Compound	Symmetry	Theory	Result	lab value
calcium nickel oxide CaNi2O4	I41/amd, tetragonal	r2SCAN+U	linear pressure coefficient of Eg -4.0 meV/GPa; computed dE_g/d ln V 0.48 eV; computed direct-gap volume deformation potential aV 0.15 eV; log-log slope of magnetic moment versus volume 1.09; hydrostatic bulk modulus 121 GPa	-
Cu3SbSe4	P-43m, cubic	HSE	computed electronic band gap 0.00 eV	Cu3SbSe4 (stannite type, I-42m): band gap 0.3 eV (298 K)
Sr3Ni4Sn4 intermetallic	I-43m, cubic	r²SCAN	interband part of Im ε(ω) at a photon energy of 0.5 eV 35; interband part of Im ε(ω) at a photon energy of 0.75 eV 44; interband part of Im ε(ω) at a photon energy of 1 eV 34; interband part of Im ε(ω) at a photon energy of 1.25 eV 36; interband part of Im ε(ω) at a photon energy of 1.5 eV 23; interband part of Im ε(ω) at a photon energy of 2 eV 16	-
TaNbCo intermetallic	Fmmm, orthorhombic	r²SCAN	spectral extent of optical hyperbolicity 0.00 eV; mean interband ε″ (800–2500 nm) 60	-
niobium indium carbide Nb2InC	R-3m, rhombohedral	r²SCAN	mean Nb Bader volume 14.4 Å3; mean In Bader volume 23.6 Å3; mean C Bader volume 11.3 Å3	-
MgRhCuGa intermetallic	F-43m, cubic	r²SCAN	Mg–Cu nearest-neighbor distance 2.62 angstrom; Rh–Ga nearest-neighbor distance 2.62 angstrom	-
Tl5Br4F	I4/mmm, tetragonal	r2SCAN + SOC	spin-orbit-induced spin splitting in the valence band 0.00 meV; spin-splitting parameter α of the valence band 0.00 eV Å; spin splitting of the conduction band 0.00 meV; k-linear conduction-band spin-splitting coefficient 0.00 eV Å	-
Ca8Sb5S	I-4, tetragonal	r2SCAN+rVV10	main component Vzz of the EFG tensor at S 1.84 ×10²¹ V/m²; sulfur electric field gradient (EFG) asymmetry parameter 0.00; magnitude of the S quadrupole coupling constant 3.08 MHz; highest NQR transition frequency for S 1.54 MHz	-
Pt2ZnAl intermetallic	I4/mmm, tetragonal	r²SCAN	interband part of Im ε(ω) at a photon energy of 3 eV 13; interband part of Im ε(ω) at a photon energy of 5 eV 6.1	-
YSc2RhGa3Ge2	Amm2	r²SCAN	elastic stiffness C11 202 GPa; elastic stiffness C12 67.3 GPa; elastic stiffness C13 72.9 GPa; elastic stiffness C22 183 GPa; elastic stiffness C23 55.8 GPa; elastic stiffness C33 178 GPa	-
K(O2)4	P1, triclinic	HSE	computed electronic band gap 0.79 eV	-
AgScTe2	P-421m	r2SCAN+rVV10 shifted to the HSE06 gap	ordinary refractive index at 589 nm 6.13; n (E ∥ c, λ = 589 nm) 4.92	-